Computed values

When B_Si-H_i in 4H-silicon carbide (4H polytype, charge 0, on the Si site with 4 C at 1.89 to 1.90 Å, atom: B with 3 C at 1.65 Å, part of the defect) is calculated with DFT-r2SCAN, the B Bader charge q (ground state) is 1.75 e. When an O atom (neighbours Ga at 1.84 Å (which has 4 O), Ga at 1.86 Å (4 O), Ga at 1.94 Å (5 O)) in amorphous mixed oxide of indium, gallium and zinc in the atomic proportions 4:2:3 (defect-free, quenched sample 4) is calculated with HSE06 ΔSCF on r²SCAN geometries (remark: not checked against measurements; a learned potential made the glass), the XPS chemical shift ΔEb of the O 1s level relative to its mean in the defect-free film is 0.69 eV. We ran r²SCAN+rVV10 on the reaction Sn(CH3)3* + F* + CH4(g) → Sn(CH3)4* + HF(g) at a top Sn atom (originally bonded to 6 F) on SnF4(001) facet (1.65 nm² cell) (remark: not checked against measurements; a state is an ion pair, not a neutral adsorbed molecule; a state may be metastable) and found that its ΔE_uptake of the ligand is 1.41 eV. When the surface reaction SiH3CH2CHCH2(a) → CH2CHCH2(a) + SiH3(a) on Si-terminated MnP-structured RhSi(011) (axes b < a < c) is calculated with r²SCAN+rVV10//rev-vdW-DF2 (remark: the same calculation in rev-vdW-DF2 missed its lab check; it probably has a faster way to split), the forward activation barrier from the adsorbed reactant is 1.70 eV and the saddle-point energy with respect to the gaseous reactant is 0.52 eV. We ran rev-vdW-DF2//r²SCAN+rVV10 on the removal of one surface atom as RuO3(g) on O-adsorbed Ru(0001) (θ = 15.9 O/nm², initially adsorbate-free surface) (0.76 nm² cell) (remark: not checked against measurements; an upper bound) and found that its lowest-energy removal cost among the sites examined, any ligands taken off the surface is 5.25 eV. When the gas-phase reaction W(OH)6 → W(OH)5 + OH is calculated with ωB97M(2)//PBE0-D3(BJ) (remark: not checked against measurements), the bond dissociation enthalpy at 298 K is 325.8 kJ mol⁻¹. When CH3O* on Al-terminated θ-CuAl2(001) is calculated with optB88-vdW//rev-vdW-DF2 (remark: the same calculation in rev-vdW-DF2 missed its lab check), the formation energy (gas-phase references: CH4, H2O, H2) is -0.58 eV. When a single gas-phase pair of neutral Be and W atoms (lowest electronic state found, relative to the separate atoms) is calculated with scalar-relativistic MP2 (remark: not checked against measurements; lacks spin-orbit coupling, which matters here), the pair potential V(r) at r = 1.3 Å is 10.09 eV, the pair potential V(r) at r = 1.4 Å is 6.738 eV, the pair potential V(r) at r = 1.5 Å is 4.569 eV, the pair potential V(r) at r = 1.6 Å is 2.809 eV, the pair potential V(r) at r = 1.8 Å is 0.400 eV and the pair potential V(r) at r = 2 Å is -0.822 eV. We ran PBEsol ΔSCF on r²SCAN geometries on N_i in monoclinic zirconia in P2_1/c, monoclinic (charge +1, atom: N with 2 O at 1.46 to 1.51 Å and 2 Zr at 2.16 to 2.47 Å, part of the defect) (remark: such values missed their lab check) and found that its ΔEB(N 1s) relative to N_O (q = -1) is 5.14 eV. We ran scalar-relativistic CCSD(T) on an isolated pair of neutral C and Sc atoms (lowest electronic state found, relative to the separate atoms) (remark: not checked against measurements) and found that its pair potential V(r) at r = 0.35 Å is 829.6 eV, its pair potential V(r) at r = 0.4 Å is 598.6 eV, its pair potential V(r) at r = 0.45 Å is 447.0 eV, its pair potential V(r) at r = 0.5 Å is 340.8 eV, its pair potential V(r) at r = 0.6 Å is 197.9 eV and its pair potential V(r) at r = 0.7 Å is 111.5 eV. We ran transition-state theory on RPBE//r²SCAN+rVV10 on the reaction SiHCl(g) + H* → SiH2Cl* (insertion in a surface bond) at a surface Ge atom next to Si on hydrogen-passivated silicon (001) surface with 2×1 periodicity (2.36 nm² cell) (remark: not checked against measurements; a lower path may exist) and found that its log rate (base 10, s⁻¹ per free site) with the gas at 1 Torr as the initial state, at 400 °C is 1.3, its log rate (base 10, s⁻¹ per free site) with the gas at 1 Torr as the initial state, at 600 °C is 1.5, its log rate (base 10, s⁻¹ per free site) with the gas at 1 Torr as the initial state, at 800 °C is 1.6 and its log rate (base 10, s⁻¹ per free site) with the gas at 1 Torr as the initial state, at 1000 °C is 1.7. When a Si atom (bonded to 1 H at 1.48 Å and 3 Si at 2.31 to 2.35 Å; 0.9 Å into the Si from the interface) in a stack of SiO2 layer on the (110) surface of silicon is calculated with DFT-HSE06 (remark: one small model of the interface), the net charge on Si from ground-state IAO population analysis is -0.02 e. We ran r²SCAN+rVV10//rev-vdW-DF2 on the dissociation of adsorbed CH2N into adsorbed HCN and H on the Co/Si-terminated CoSi(100) surface (remark: not checked against measurements; the slab's lower magnetic state isn't used) and found that its reaction energy for separately adsorbed reactants and products is 0.46 eV. When an F atom (bonded to 2 Al of the surface; one of 2 alike) of reacted NF3 (split into N (on Al and Ni) and 3 × F (on Al)) on clean NiAl(110) (coverage 1.08 per nm²) is calculated with PBEsol ΔSCF on r²SCAN+rVV10 geometries (remark: its lab check passed, but had no case like this; other products may be lower), the F 1s core-electron binding energy (CEBE) from EF on a scale anchored to one measured line is 685.12 eV. When the aqueous oxidation of the Si-Si bond of Si(OH)-Si under the dimer of a nine-atom cage cut from Si(100) and capped with H (a cluster model of silicon) by HO2⁻ (3 further explicit waters, etchant at 1 mol/L, multistep oxidation) is calculated with ωB97M-V/SMD//B3LYP-D4 (remark: this method missed its lab check), the Gibbs free energy of the reactant complex relative to the separated reactants at 25 °C is -18.2 kJ mol⁻¹, the Gibbs energy of activation Δ‡G for TS1 measured from the isolated reactants (formation of the Si-O bond, 25 °C) is 10.6 kJ mol⁻¹, the free energy ΔG of the reaction intermediate referenced to infinitely separated reactants (adduct, 25 °C) is -6.4 kJ mol⁻¹, the G(TS2) − G(separated reactants) for Si–O bond making, Si–Si and O–O bond breaking and H transfer at 25 °C is 12.7 kJ mol⁻¹ and the relative Gibbs energy of the post-reaction complex (25 °C, separated reactants as zero) is -518.3 kJ mol⁻¹. We ran HSE06-D3(BJ)//r²SCAN+rVV10 with a CCSD(T) cluster correction on the etch step (*O)3SiF + HF(g) + iPrOH(g) → (*O)2SiF2 + *OH + CH3(CH(CH3)(OH))(g) (HF breaking the Si-O back bond, with iPrOH as the proton's relay) on α-cristobalite SiO2(101) with 4.9 single silanols per nm² (1.63 nm² cell) (remark: r2SCAN+rVV10 missed its lab check on barriers; a higher saddle may lie on the way; a lower path may exist) and found that its E_act (adsorbed reactants → TS) is 1.59 eV, its relative TS energy (separated reactants = 0) is 0.28 eV and its ΔE‡_rev (adsorbed products → TS) is 0.80 eV. When ZrCp(NMe2)3 adsorbed on bare Cu(111) (coverage 0.67 per nm², intact) is calculated with r²SCAN+rVV10, the slab deformation energy is 0.64 eV, the ΔE_def of the adsorbate is 1.00 eV, the adsorbate-surface interaction energy E_int at the adsorbed geometry is -3.37 eV and the nonlocal correlation contribution to the adsorption energy (dispersion) is -1.21 eV. When Ni single atom + V_Se(top) in free-standing InSe monolayer (at its deepest site) is calculated with r²SCAN+rVV10, the z (mid-plane of the sheet = 0) is 0.54 Å, the net Bader charge of Ni is -0.53 e, the Hirshfeld atomic spin moment, Ni is 0.00 μ_B, the net magnetic moment (spin) is 0 μ_B and the shortest Ni–In distance d_min is 2.45 Å. We ran spin-polarized r²SCAN+rVV10 on geometries relaxed without spin on a shorted capacitor of tetragonal (P4mm) PbTiO3 (001) between Pd(001) electrodes (17 cation planes thick, ending in PbO, fcc Pd strained to fit the film, abrupt single-domain model) (remark: the same calculation in r2SCAN+rVV10 missed its lab check; includes any change in the interface's bonding) and found that its switching-induced shift of the electron injection barrier (P away from minus toward the electrode) is 0.79 eV. When Sc_Al in scandium trialuminide (Al3Sc) in Pm-3m, cubic is calculated with RPBE + defect scattering theory (remark: not checked against measurements), the dilute-limit defect resistivity per at.% is 15.5 μΩ cm per at.%. When S_O in rhombohedral yttrium oxyfluoride (in the growth that favours it most, with chemical potentials relative to the elements of -4.06 eV for S and -6.29 eV for O) is calculated with r²SCAN with HSE06 band edges (remark: an unsure finite-size correction; not checked against measurements), the formation energy in the +6 charge state with the Fermi level at the valence band maximum is -6.50 eV, the formation energy in the +5 charge state with the Fermi level at the valence band maximum is -4.45 eV, the formation energy in the +4 charge state with the Fermi level at the valence band maximum is -3.88 eV and the formation energy in the +3 charge state with the Fermi level at the valence band maximum is -2.00 eV. We ran rev-vdW-DF2//r²SCAN+rVV10 on the reaction Al* + 3 F* + NH3(g) → Al vacancy + AlF3(NH3)(g) at a top Al atom (originally bonded to 3 O and 3 F) on fluorinated alpha-Al2O3(0001), 15.3 F/nm² (1.37 nm² cell) (remark: not checked against measurements) and found that its overall reaction energy, normalised to the number of atoms removed is 2.30 eV. When gaseous W(CO)5(NMe3) is calculated with PBE0-D3(BJ), the d_min(W-C), central atom to ligand is 1.970 Å, the longest W-C bond length, centre to ligand is 2.034 Å, the R(W-N), central atom-ligand is 2.379 Å, the partial charge on the central W from IAO population analysis is 0.24 e and the Bader charge of the central W atom is 1.55 e. When a hydroxyl's O at interstitial H (charge -1; with two electrons trapped on metals) in amorphous mixed oxide of indium, gallium and zinc in the atomic proportions 2:1:1 is calculated with LAK ΔSCF on r²SCAN geometries (remark: a learned potential made the glass; without the cell's charged background, about 0.2 eV higher per unit of positive charge; most sites may ionize in a larger cell; some sites aren't minima in HSE06; most sites include a lasting rearrangement of the glass; most sites are probably less stable than at charge +1), the O 1s ⟨ΔEb⟩ over 27 sites (zero at the mean O binding energy of the film without defects) is 1.25 eV, the shift in O 1s core-electron binding energy (ΔCEBE) from the O average of the film without defects, minimum of 27 sites is 0.14 eV, the highest O 1s core-level shift among 27 sites, relative to the mean O 1s binding energy of the defect-free film is 2.59 eV, the O 1s core-level binding energy shift relative to the O average in the defect-free film, averaged over the 5 sites bonded to 2 In and 1 Zn is 1.24 eV, the O 1s core-level shift (CLS) averaged over the 6 sites with 3 In as bonded neighbours and referenced to the mean O binding energy in the defect-free film is 1.31 eV and the O 1s core-level binding energy shift relative to the O average in the defect-free film, averaged over the 4 sites bonded to 1 In and 1 Ga is 1.14 eV.